Simulation summary

Pca2_1 ZrO$_{2}$:(Y,Ge) with 12.5% Y and 6.25% Ge on the cation sublattice and 3.12% charge-compensating V_O on the O sublattice, stress-free, one quasi-random Zr26Y4Ge2O62 cell by r2SCAN (remark: not checked against measurements; the polar phase is strongly distorted) -> K$_{VRH}$ 183 GPa, VRH shear modulus 80 GPa
Hf$_{0.5}$Zr$_{0.5}$O$_{2}$:(Mg,W) in the polar Pca2₁ phase, on 3.12% and 3.12% of cation sites respectively, stress-free, one quasi-random Hf15Zr15MgWO64 cell by LDA (remark: not checked against measurements) -> K$_{VRH}$ 222 GPa, VRH shear modulus 111 GPa
(In, Nb) co-doped monoclinic HfO$_{2}$ (P21/c) with 12.5% In and 12.5% Nb on the cation sites, stress-free, one quasi-random Hf24In4Nb4O64 cell by r2SCAN+rVV10 (remark: not checked against measurements) -> K$_{VRH}$ 171 GPa, VRH shear modulus 93 GPa
polar o-HfO$_{2}$ with 6.25% of the cations replaced by Pb and 3.12% of the O sites left vacant as compensation, stress-free, one quasi-random Hf30Pb2O62 cell by PBEsol (remark: not checked against measurements) -> K$_{VRH}$ 188 GPa, VRH shear modulus 99 GPa
Ti-doped m-ZrO$_{2}$ (P21/c), 6.25 cat% Ti, stress-free, one quasi-random Zr30Ti2O64 cell by r2SCAN+rVV10 (remark: not checked against measurements) -> K$_{VRH}$ 166 GPa, VRH shear modulus 90 GPa
HfO$_{2}$:(Ba,Nb) in the polar Pca2₁ phase, on 3.12% and 6.25% of cation sites respectively, stress-free, one quasi-random Hf29Nb2BaO64 cell by r2SCAN (remark: not checked against measurements) -> K$_{VRH}$ 201 GPa, VRH shear modulus 107 GPa
substoichiometric polar Pca2_1 HfO$_{2}$ with uncompensated oxygen vacancies occupying 1.56% of the O sublattice, stress-free, Hf32O63 cell by r2SCAN (remark: not checked against measurements) -> K$_{VRH}$ 220 GPa, VRH shear modulus 117 GPa
P21/c-phase Hf$_{0.5}$Zr$_{0.5}$O$_{2}$ with an uncompensated oxygen-vacancy concentration of 3.12% of oxygen sites, stress-free, one quasi-random Hf16Zr16O62 cell by r2SCAN+rVV10 (remark: not checked against measurements) -> K$_{VRH}$ 169 GPa, VRH shear modulus 96 GPa